DFT (r2SCAN) gives Co on Au's site in Au (Fm-3m) a solute local moment of 2.1 μ_B and a defect-induced change in total magnetic moment of 2.1 μ_B.

rev-vdW-DF2 with HSE06 band edges gives molybdenum replacing silicon in 4H-SiC (No. 186) (Wyckoff 2a site with 4 C neighbours, mean distance 1.88 Å, chemical potentials set to the elemental phases) (remark: not checked against measurements) a defect formation enthalpy with the Fermi energy at midgap of 4.16 eV and a most stable charge state with the Fermi level at midgap of 0.00 e.

LAK + Boltzmann transport with a constant mean free path gives tetragonal Mg₂Ir₅B₂As (No. 127) (r2SCAN lattice parameters and atomic positions) (remark: not checked against measurements) a three-axis average of the transverse orbital MR at a field-mean free path product of 100 T nm of 4.3 %, a three-axis average of the transverse orbital MR at a field-mean free path product of 1000 T nm of 75 %, a longitudinal orbital MR (three-axis average, field × mean free path = 100 T nm) of 3.3 % and a longitudinal orbital MR (three-axis average, field × mean free path = 1000 T nm) of 44 %.

HSE06 at r2SCAN's lattice gives nitrogen at an interstitial site in monoclinic Ga₂O₃ (charge +2, C1 symmetry, local vibrational mode: the 2nd highest of 2) (remark: its lab check passed, but had no case like this) an ω_harm of 1084 1/cm.

transition-state theory on RPBE//r2SCAN+rVV10 predicts that the ligand transfer O* + Hacnac → O-H* + acnac* (acnac = 4-iminopent-2-en-2-olate), which hands acnac to a top Hf atom (originally bonded to 5 O) on bare amorphous HfO₂ surface (cell area 1.19 nm²) (remark: not checked against measurements; one patch of a glass that a learned potential made) has a common logarithm of the elementary-step rate constant in s⁻¹ at 150 °C, referenced to the adsorbed state of 11.9, a common logarithm of the elementary-step rate constant in s⁻¹ at 250 °C, referenced to the adsorbed state of 12.0 and a common logarithm of the elementary-step rate constant in s⁻¹ at 350 °C, referenced to the adsorbed state of 12.1.

PBE0-D3(BJ)//ωB97X-D3(BJ) gives OH⁻ formation via Ca atom loss upon electron attachment to gas-phase Ca(OH) (remark: not checked against measurements) a thermodynamic threshold (T = 0 K) of 2.51 eV.

rev-vdW-DF2 predicts that star-C4 adsorbed on Si-terminated PtSi(011) (axes b < a < c) (star-C4: three bare carbon atoms around a fourth) (remark: the surface itself rearranges) has a net charge of the adsorbed species by Bader analysis of -3.26 e, a work function change upon adsorption at one adsorbate per 1.58 nm² of -0.08 eV and an upper end of the adsorbate's harmonic vibrational spectrum of 1175 1/cm.

rev-vdW-DF2 predicts that the reaction WCl5* + Al* → WCl4* + AlCl* on W(110) (remark: this method puts whole depositions too far uphill) has an energy of reaction with all species adsorbed separately of -0.71 eV.

DFT (r2SCAN) predicts that an In atom (with a share of the trapped electrons; neighbours O at 2.05, 2.22, 2.31, 2.32 and 2.47 Å; nearest metal In at 2.84 Å; 2.14 Å from the defect) at an O vacancy (charge 0; the missing O was bonded to 3 In and 1 Zn; nearest metals In at 1.3 Å, In at 2.1 Å, Zn at 2.2 Å, In at 2.9 Å and Ga at 3.0 Å) in amorphous form of InGaZnO₄ (remark: such values missed their lab check, which had only other elements; a learned potential made the glass) has a ¹¹⁵In quadrupolar coupling constant C_Q of -342 MHz and a ηQ of 0.45.

r2SCAN+rVV10 predicts that tetragonal (P42/nmc) Hf0.5Zr0.5O2 with La on 18.8% of the cation sites and compensating vacancies on 4.69% of the O sites (stress-free, one quasi-random Hf13Zr13La6O61 cell) (remark: the tetragonal cell is distorted, and is tetragonal only on average; nearer to cubic than to tetragonal) has a density ρ of 7.869 g/cm³ and an ω_eff of the polar phonons of 251 1/cm.

RPBE on rescaled r2SCAN geometries predicts that a freestanding (001) thin film (t = 1.17 nm) of tetragonal TaAs (No. 109) (thickness: 8 atomic layers, surfaces: nonequivalent, top termination: Ta, temperature: 300 K, current direction: less conductive in-plane <100>) (remark: not checked against measurements; a lower magnetic state may have been missed) has a Sharvin conductance per unit width with EF shifted by -0.2 eV of 6.03 G₀/nm, a Sharvin conductance per unit width with EF shifted by -0.1 eV of 4.98 G₀/nm, a Sharvin conductance per unit width with EF shifted by +0.1 eV of 3.63 G₀/nm and a Sharvin conductance per unit width with EF shifted by +0.2 eV of 3.90 G₀/nm.

RPBE predicts that the self-adatom on the (210) surface of face-centered cubic copper (bigger slab supercell, 180 atomic sites, without reconstruction) (remark: not checked against measurements; this ideal face wouldn't be stable in equilibrium) has an E_form vs. bulk of -0.02 eV.

DFT (PBEsol) gives amorphous CoSi (melt-quenched) (remark: a learned potential made the glass) a shortest d(Co–Co) of 2.33 angstrom, a d_min(Co–Si) of 2.13 angstrom and a shortest d(Si–Si) of 2.32 angstrom.

HSE06 on r2SCAN+rVV10 geometries gives a vdW heterobilayer (top layer SnSe₂, bottom layer GaSe, parallel orientation, AbbA CaB stacking) (stacking order: bottom → top, anions: uppercase, in-plane lattices: strained to match) (remark: not checked against measurements) a calculated bandgap energy of 1.12 eV.

r2SCAN+rVV10 predicts that the SiCl₄ + clean bixbyite In₂O₃(111) system (coverage 0.56 × 10¹⁴ cm⁻², molecular state) (remark: at best metastable, as a reacted form is lower in r2SCAN+rVV10) has a surface deformation energy of 0.01 eV, a molecular deformation energy on adsorption of 0.01 eV, an adsorbate-surface interaction energy E_int at the adsorbed geometry of -0.75 eV, a change in nonlocal dispersion energy on adsorption of -0.40 eV, a ΔZPE_ads of 0.01 eV and a highest normal-mode wavenumber of the adsorbate in the harmonic approximation of 625 1/cm.

r2SCAN with spin–orbit coupling predicts that half-Heusler MgAuSn (No. 216) (remark: not checked against measurements) has a spin-summed Fermi surface area of 24.2 Å⁻², an average Fermi velocity of 10.5 ×10⁵ m/s and a N(EF) of 0.335 states/(eV atom).

PBEsol + Landauer transport predicts that the Σ39 (752)[-111] symmetric tilt grain boundary in CsCl-type RuAl (remark: the same calculation in r2SCAN missed its lab check on pure metals' clean boundaries) has a specific resistance (resistance × area) of 0.938 fΩ m², a mean probability of electron backscattering at the interface of 56.2 % and a Landauer conductance per unit area of 0.5991 ×10¹⁵ S/m².

ωB97M-V//ωB97X-D3(BJ) predicts that bond scission in a free SiF(NH₂)₃ molecule to form SiF(NH₂)₂ and NH₂ (remark: not checked against measurements) has a bond dissociation energy (BDE) at 0 K of 4.97 eV.

HSE06 on r2SCAN geometries predicts that an In atom (bonded to 6 O; 3.46 Å from the defect) at interstitial H (charge -1; as a hydroxyl; nearest metals In at 2.6 Å, In at 2.6 Å, In at 3.2 Å, Ga at 3.2 Å and In at 3.3 Å) in amorphous In-Ga oxide (In:Ga = 3:1) (remark: such values missed their lab check, which had only other elements; a learned potential made the glass; it may ionize in a larger cell; metals trap two of the electrons, and in HSE06 such forms are almost never as stable as charge +1) has a ¹¹⁵In quadrupolar coupling constant C_Q of -204 MHz.

LAK + defect scattering theory gives a phosphorus substitutional in hexagonal Ru (No. 194) an orientationally averaged specific residual resistivity (dilute limit) of 8.46 μΩ cm per at.%.

optB88-vdW//rev-vdW-DF2 predicts that the reaction Rh(acac)(cod)* + H* → Rh(cod)* + Hacac* on Rh(111) (Hacac: acetylacetone (enol), acac: acetylacetonate, cod: 1,5-cyclooctadiene) (remark: the same calculation in rev-vdW-DF2 missed its lab check; the path may rise further; a lower path, on which other bonds change too, may exist; only an estimate, as no saddle converged) has an activation barrier with respect to the separately adsorbed reactants of 1.54 eV.

HSE06 on r2SCAN+rVV10 geometries predicts that a 5-layer stack of WSe2 in AbA BcB CbC AcA CbC stacking (sites lettered from the bottom, anions in capitals) (remark: not checked against measurements) has a VBM at Γ relative to the vacuum level above of -5.254 eV, a layer 1 contribution to the VBM (layers counted from the bottom) of 6 %, a layer 2 contribution to the VBM (layers counted from the bottom) of 30 %, a layer 3 contribution to the VBM (layers counted from the bottom) of 40 %, a layer 4 contribution to the VBM (layers counted from the bottom) of 21 % and a layer 5 contribution to the VBM (layers counted from the bottom) of 4 %.

hybrid DFT (HSE06) gives tetragonal (P42/nmc) ZrO2 with Al on 6.25% of the cation sites, Si on 3.12% of the cation sites and compensating vacancies on 1.56% of the O sites (stress-free, one quasi-random Zr29Al2SiO63 cell) (remark: the same calculation in r2SCAN+rVV10 missed its lab check; the tetragonal cell is distorted, and is tetragonal only on average; the cell is held, and may deform if free) an orientationally averaged static dielectric constant, clamped cell of 36.7, a smallest principal static relative permittivity, strain-clamped of 20.7, a middle principal static relative permittivity at fixed strain of 36.9 and a maximum principal static dielectric constant, strain-clamped of 52.4.

r2SCAN+rVV10 gives O₂ on O-terminated TiN(111), with a full O layer occupying the next N layer's sites (coverage 1.08 × 10¹⁴ cm⁻², molecular state) (remark: an idealized termination; at best metastable, as a reacted form is lower in r2SCAN+rVV10; a bond of the surface opens) a surface deformation energy of 2.68 eV, a molecular deformation energy on adsorption of 1.37 eV, an adsorbate-surface interaction energy E_int at the adsorbed geometry of -6.24 eV, a change in nonlocal dispersion energy on adsorption of 0.01 eV, a ΔZPE_ads of 0.05 eV and a highest normal-mode wavenumber of the adsorbate in the harmonic approximation of 980 1/cm.